Calculated properties

- c-silicon, Fe interstitial defect (Fe_i), charge 0, spin 1, about Td symmetry, nucleus: Si with 4 Si at 2.34 to 2.36 Å, 4.74 Å from the atom with the most spin, mean of 4 alike: hybrid DFT (HSE06) (remark: the isotropic part lacks core polarization) A_iso(²⁹Si) 5.55 MHz, ²⁹Si anisotropic hyperfine parameter b (with A∥ = a + 2b) -0.46 MHz
- 4H-silicon carbide, N–O complex (N_C–O_C), 4H polytype, charge 0, spin 1/2, on the hexagonal site of C and the quasi-cubic site of C, about Cs symmetry, nucleus: Si with 2 C at 1.87 Å and 1 Si at 2.47 Å, with the most spin: hybrid DFT (HSE06) (remark: this charge is never the stable one; the isotropic part lacks core polarization) A_iso(²⁹Si) -680 MHz, ²⁹Si anisotropic hyperfine parameter b (with A∥ = a + 2b) -59.3 MHz
- β-Si3N4 [P63/m], As on Si's site, charge -2, spin 1/2, about C1 symmetry, nucleus: Si with 4 N at 1.64 to 1.78 Å, 3.54 Å from the atom with the most spin: DD-PBE0 on HSE06 geometries (remark: this charge is never the stable one; the isotropic part lacks core polarization) A_iso(²⁹Si) 3.90 MHz, ²⁹Si anisotropic hyperfine parameter b (with A∥ = a + 2b) -1.82 MHz
- low quartz (silica), As–Ge complex (As_Si–Ge_Si), charge 0, spin 1/2, about C1 symmetry, nucleus: Si with 4 O at 1.61 to 1.62 Å, 3.18 Å from the atom with the most spin: r²SCAN on HSE06 geometries (remark: this charge is never the stable one; the isotropic part lacks core polarization) A_iso(²⁹Si) -21.5 MHz, ²⁹Si anisotropic hyperfine parameter b (with A∥ = a + 2b) -1.39 MHz
- sinoite (disilicon dinitride oxide), O–vacancy complex (O_N–V_N), charge -1, spin 1/2, about C1 symmetry, nucleus: Si with 1 O at 1.64 Å and 3 N at 1.69 to 1.75 Å, 3.31 Å from the atom with the most spin: hybrid DFT (HSE06) (remark: the isotropic part lacks core polarization) A_iso(²⁹Si) -59.7 MHz, ²⁹Si anisotropic hyperfine parameter b (with A∥ = a + 2b) -3.33 MHz
- zinc-blende SiGe [F-43m], vacancy of Ge, an ordered alloy, charge -1, spin 1/2, about Cs symmetry, nucleus: Si with 4 Ge at 2.40 Å, 4.1 Å from the atom with the most spin, mean of 2 alike: hybrid DFT (HSE06) (remark: a lower, rearranged state exists; the state is in doubt; the ground state is unsure; the isotropic part lacks core polarization) A_iso(²⁹Si) -11.8 MHz, ²⁹Si anisotropic hyperfine parameter b (with A∥ = a + 2b) -2.67 MHz